Simulation summary

Q: What does PBE0-D3(BJ)//ωB97X-D3(BJ) give for the gas-phase dissociative ionization e⁻ + IrH(CO) → Ir(CO) + H⁺ + 2 e⁻ (remark: not checked against measurements; includes a large, rough spin-orbit shift)?
A: The thermochemical onset at 0 K is 16.33 eV.

Task: estimate the B2GP-PLYP-D3(BJ)//ωB97X-D3(BJ) result for the gas-phase dissociative ionization e⁻ + P(NH2)2 → P(NH2)⁺ + NH2 + 2 e⁻ (remark: not checked against measurements).
Answer: thermochemical onset at 0 K 10.70 eV

Task: estimate the ωB97M-V//ωB97X-D3(BJ) result for the gas-phase dissociative electron attachment e⁻ + GaF3(SMe2) → GaF2(SMe2) + F⁻ (remark: not checked against measurements).
Answer: thermochemical onset at 0 K 2.15 eV

Q: What does ωB97M-V//ωB97X-D3(BJ) give for the reaction TaFCl(g) + e⁻ → TaF⁺(g) + Cl⁻(g) + e⁻ (remark: not checked against measurements; a ground state's spin is unsure)?
A: The thermochemical onset at 0 K is 8.98 eV.

Task: estimate the CCSD(T)//ωB97X-D3(BJ) result for gas-phase negative ion formation via e⁻ + AlHF → AlH⁻ + F (remark: not checked against measurements).
Answer: thermochemical onset at 0 K 5.07 eV

Q: What does PBE0-D3(BJ)//ωB97X-D3(BJ) give for the gas-phase dissociative ionization e⁻ + Ru(CO)3(py) → Ru(CO)3⁺ + pyridine + 2 e⁻ (py: pyridine) (remark: not checked against measurements)?
A: The thermochemical onset at 0 K is 9.10 eV.

Task: estimate the PBE0-D3(BJ)//ωB97X-D3(BJ) result for the gas-phase dissociative electron attachment e⁻ + MoO2Me → MoO2 + CH3⁻ (remark: not checked against measurements).
Answer: thermochemical onset at 0 K 3.04 eV

Q: What does PBE0-D3(BJ)//ωB97X-D3(BJ) give for the gas-phase dissociative electron attachment e⁻ + SiH3O → SiH3⁻ + O (parent molecule: siloxy radical) (remark: not checked against measurements)?
A: The thermochemical onset at 0 K is 3.16 eV.

Q: What does CCSD(T)//ωB97X-D3(BJ) give for the SiI⁺ + Br + 2e⁻ channel in electron ionization of gaseous SiBrI (remark: not checked against measurements)?
A: The thermochemical onset at 0 K is 10.71 eV.

Q: What does ωB97M-V//ωB97X-D3(BJ) give for the gas-phase dissociative electron attachment e⁻ + PhCN → Ph⁻ + CN (parent molecule: benzonitrile) (remark: not checked against measurements)?
A: The thermochemical onset at 0 K is 4.90 eV.

Q: What does ωB97M-V//ωB97X-D3(BJ) give for the process e⁻ + Sc(SH)$_3$ → Sc(SH)$_2$⁻ + SH (DEA, gas phase) (remark: not checked against measurements)?
A: The thermochemical onset at 0 K is 2.41 eV.

Q: What does ωB97M-V//ωB97X-D3(BJ) give for the gas-phase dissociative electron attachment e⁻ + InMe(dmp) → In(dmp) + CH3⁻ (dmp: 3-dimethylaminopropyl) (remark: not checked against measurements)?
A: The thermochemical onset at 0 K is 1.25 eV.

Q: What does B2GP-PLYP-D3(BJ)//ωB97X-D3(BJ) give for the process GaF$_2$Br(g) + e⁻ → GaFBr(g) + F⁺(g) + 2e⁻ (remark: not checked against measurements)?
A: The thermochemical onset at 0 K is 22.50 eV.

Task: estimate the r²SCAN-D4//ωB97X-D3(BJ) result for the gas-phase dissociative electron attachment e⁻ + SnCl3(OPh) → SnCl3 + OPh⁻ (remark: not checked against measurements).
Answer: thermochemical onset at 0 K -0.06 eV

Task: estimate the B2GP-PLYP-D3(BJ)//ωB97X-D3(BJ) result for the reaction SiHF$_2$Cl(g) + e⁻ → SiHFCl⁺(g) + F⁻(g) + e⁻ (remark: not checked against measurements).
Answer: thermochemical onset at 0 K 11.42 eV

Q: What does PBE0-D3(BJ)//ωB97X-D3(BJ) give for the gas-phase dissociative ionization e⁻ + InEtCl → InEt⁺ + Cl + 2 e⁻ (remark: not checked against measurements)?
A: The thermochemical onset at 0 K is 9.80 eV.

Task: estimate the r²SCAN-D4//ωB97X-D3(BJ) result for the gas-phase dissociative ionization e⁻ + SnF4(PMe3) → SnF4⁺ + PMe3 + 2 e⁻ (remark: not checked against measurements).
Answer: thermochemical onset at 0 K 15.15 eV

Task: estimate the r²SCAN-D4//ωB97X-D3(BJ) result for the gas-phase dissociative ionization e⁻ + GaCl(OiPr) → GaCl + OiPr⁺ (rearranged) + 2 e⁻ (remark: not checked against measurements).
Answer: thermochemical onset at 0 K 7.30 eV

Q: What does r²SCAN-D4//ωB97X-D3(BJ) give for the gas-phase dissociative ionization e⁻ + AsMe3 → AsMe2⁺ + CH3 + 2 e⁻ (remark: not checked against measurements)?
A: The thermochemical onset at 0 K is 10.47 eV.

Task: estimate the PBE0-D3(BJ)//ωB97X-D3(BJ) result for the gas-phase dissociative ionization e⁻ + TiF2(NMe2) → TiF(NMe2) + F⁺ + 2 e⁻ (remark: not checked against measurements).
Answer: thermochemical onset at 0 K 23.84 eV

Task: estimate the B2GP-PLYP-D3(BJ)//ωB97X-D3(BJ) result for gas-phase negative ion formation via e⁻ + GaOF → GaO⁻ + F (remark: not checked against measurements).
Answer: thermochemical onset at 0 K 2.13 eV

Q: What does PBE0-D3(BJ)//ωB97X-D3(BJ) give for the gas-phase ion-pair formation e⁻ + Ni(MeCp)(OH) → Ni(OH)⁺ + MeCp⁻ + e⁻ (remark: not checked against measurements)?
A: The thermochemical onset at 0 K is 10.18 eV.

Task: estimate the CCSD(T)//ωB97X-D3(BJ) result for the gas-phase ion-pair formation e⁻ + HNiPr2 → (CH3)2CHNHC(CH3)2⁺ + H⁻ + e⁻ (parent molecule: diisopropylamine) (remark: not checked against measurements).
Answer: thermochemical onset at 0 K 7.94 eV

Task: estimate the PBE0-D3(BJ)//ωB97X-D3(BJ) result for electron-impact ion-pair formation from gas-phase SiCl$_2$(PH$_3$) producing SiCl$_2$⁻ and PH$_3$⁺ (remark: not checked against measurements).
Answer: thermochemical onset at 0 K 8.89 eV

Q: What does B2GP-PLYP-D3(BJ)//ωB97X-D3(BJ) give for the gas-phase reaction e + MoO(NH$_2$)$_2$ → NH$_2$⁺ + MoO(NH$_2$) + 2e (remark: not checked against measurements; a ground state's spin is unsure)?
A: The thermochemical onset at 0 K is 14.81 eV.

Q: What does r²SCAN-D4//ωB97X-D3(BJ) give for the gas-phase dissociative electron attachment e⁻ + Ge(vinyl)2 → Ge(vinyl)⁻ + C2H3 (remark: not checked against measurements)?
A: The thermochemical onset at 0 K is 1.76 eV.

Task: estimate the CCSD(T)//ωB97X-D3(BJ) result for the gas-phase dissociative ionization e⁻ + ZrF2(NMe2) → ZrF2 + NMe2⁺ + 2 e⁻ (remark: not checked against measurements; a ground state's spin is unsure; the ion is taken intact, though it has a lower isomer).
Answer: thermochemical onset at 0 K 13.20 eV

Q: What does r²SCAN-D4//ωB97X-D3(BJ) give for the gas-phase dissociative electron attachment e⁻ + MoMeF4 → MoMeF3 + F⁻ (remark: not checked against measurements)?
A: The thermochemical onset at 0 K is 1.09 eV.

Q: What does B2GP-PLYP-D3(BJ)//ωB97X-D3(BJ) give for the process SeH(NCO)(g) + e⁻ → Se(NCO)(g) + H⁺(g) + 2e⁻ (remark: not checked against measurements)?
A: The thermochemical onset at 0 K is 16.47 eV.

Q: What does ωB97M-V//ωB97X-D3(BJ) give for gas-phase negative ion formation via e⁻ + TiCl$_3$I → TiCl$_2$I⁻ + Cl (remark: not checked against measurements; unsure, as CCSD(T) disagrees)?
A: The thermochemical onset at 0 K is 1.17 eV.

Task: estimate the CCSD(T)//ωB97X-D3(BJ) result for the gas-phase dissociative electron attachment e⁻ + SiF3(O2CH) → SiF3 + O2CH⁻ (remark: not checked against measurements).
Answer: thermochemical onset at 0 K 2.02 eV

Q: What does ωB97M-V//ωB97X-D3(BJ) give for the gas-phase dissociative electron attachment e⁻ + GaHMeCl → GaHCl⁻ + CH3 (remark: not checked against measurements)?
A: The thermochemical onset at 0 K is 1.21 eV.